Q: What does r²SCAN give for monoclinic La3TaN4 (C2/m, No. 12)?
A: The modulus of rigidity is 88 GPa and the E is 220 GPa.